r²SCAN run on tetragonal MoGe2, uniaxially strained by -1.6% along [001] finished: D(E) averaged from about 0.2 eV below to about 0.2 eV above EF = 0.122 states/eV per atom, ΔE vs. the undeformed cell = 4.285 meV per atom, uniaxial stress σ (positive in tension) = -6.023 GPa
PBEsol+SOC run on VZnAl2 (space group I-4m2, tetragonal) finished: D(E) averaged from about 0.2 eV below to about 0.2 eV above EF = 0.565 states/eV per atom
GGA-PBEsol run on Al4PAs2Sb (space group I-4) finished: incompressibility = 70 GPa
HSE06+D3(BJ) run on Nb2S (space group P4/nmm), +2% uniaxial strain along [110] finished: lowest ω_opt(Γ) (< 0 if imaginary) = -54.27 cm⁻¹